Computed values

When the first transition state in the aqueous cleavage of the Si-N bond of Si(NHSiH3)F2-NHSiH3 (a cluster model of silicon nitride) by HO2⁻ (keeping its O-O bond) (3 further explicit waters, etchant at 1 mol/L, associative path; at this point: Si-O forms) is calculated with B3LYP-D4/C-PCM, the Si–N(leaving group) distance is 1.688 Å, the magnitude of the unstable-mode frequency is 58 cm^-1, the interatomic distance r(Si-O) for the developing bond is 2.832 Å and the forming bond–leaving group bond angle is 74 °.
We ran B3LYP-D4/C-PCM on the second transition structure in the reaction where the HF2⁻ anion cleaves the Si–N bond of Si(NH2)2(OH)–NHSiH3 (a molecular model of silicon nitride) in water (4 further explicit waters, etchant at 1 mol/L, associative path; at this point: H transfer) and found that its Si–N(leaving group) distance is 1.819 Å and its magnitude of the unstable-mode frequency is 311 cm^-1.